formula, symmetry, method, remark, ΔH_mix relative to La2CuO4 (I4/mmm) and La2PtO4 (I4/mmm) [meV per atom]
La4CuPtO8, Cmmm, PBE, doubtful: it includes the strain energy of another functional's geometry, -19.29